First-principles data

formula  symmetry  functional  result
Pb6S2SeTe3  C2/m  MN12-SX  computed E_gap 1.3 eV
K2InBr4Cl  I4mm  DFT-HSE06  computed minimum vertical band gap 3.937 eV